Computed values

When MoCoIrGe (F-43m, #216) is calculated with OFR2, the ΔE_f is -0.02 eV atom⁻¹.
When RaNiCl6 (R-3m, #166) is calculated with r²SCAN+rVV10, the ΔE_f is -1.48 eV atom⁻¹.